DFT results

Within r2SCAN, an Y_Ga center in zinc-blende AsGa (space group F4̄3m, #216) (charge 0, atom: As with 3 Ga at 2.43 Å and 1 Y at 2.72 Å, 2.7 Å from the defect) is found to have a ground-state partial charge on arsenic from Bader analysis of -0.96 e and an As Bader charge variation ΔQ with respect to the perfect lattice of -0.29 e.